First-principles data

Formula, System, Method, Remark, Log10 of the zero-point-corrected forward rate per second (at 125 °C), Log10 of the zero-point-corrected forward rate per second (at 400 °C), Log10 of the zero-point-corrected reverse rate per second (at 125 °C), Log10 of the zero-point-corrected reverse rate per second (at 400 °C)
O vacancy near the monoclinic-HfO2(001)/amorphous-SiO2 interface, "0.7 Å into the monoclinic HfO2 from interface 1, total charge +2, reaction: H in the O vacancy + H on a nearby anion → the vacancy + H2", HSE06 + transition-state theory with a kT/h prefactor, one path at one site in one model; not checked against measurements, 1.7, 6.5, 9.0, 10.9
Si dangling bond (O_3≡Si•) near the nitrided SiO2/Si(110) interface, "6.1 Å into the amorphous SiO2 from interface 1, total charge 0, reaction: Si• + H2 → Si-H + H", HISS + transition-state theory with a kT/h prefactor, one path at one site in one model; the same calculation in HSE06 missed its lab check, 8.4, 10.5, 11.0, 12.0